Simulation summary

## Co2CuAl2 (space group #160)
EAM (force field) results
second-order elastic constant C44: 34.38 GPa
Hill-averaged Poisson ratio: 0.319
polycrystalline longitudinal sound velocity: 4.735 km/s
transverse wave speed c_T in a polycrystalline solid: 2.444 km/s
θ_D from elastic constants: 343.5 K

## TiMo2CrB4 (space group #38)
DFT-PBE results
net spin moment: 0.06 Bohr magnetons per atom

## MgZn5O6 (space group #8), (001) in-plane biaxial strain of +0.8%
DFT-PBE results
maximum distance from O to its first-shell neighbors: 2.023 angstrom
perpendicular strain ε_⊥ along the (001) normal: -0.893 %

## LaSc5Al2O12 (space group Cm)
DFT-PBEsol results
mean atomic volume: 11.5 Å³/atom

## NaLaS2 (space group #141)
DFT-PBEsol results
mean atomic volume: 24.8 Å³/atom

## Ba2AgAuBi2 (space group #187), -2% uniaxial strain parallel to [0001]
DFT (LDA) results
lowest Γ-point phonon frequency excluding acoustic modes (imaginary reported as negative): 15.97 cm-1

## Sb2S3, nanosheet
DFT (LDA) results
EA: 4.48 eV

## Al2O3 (space group #148)
LAK results
remark: doubtful: it includes the strain energy of another functional's geometry
energy difference ΔE with respect to the Pna21 phase: 68.04 meV atom⁻¹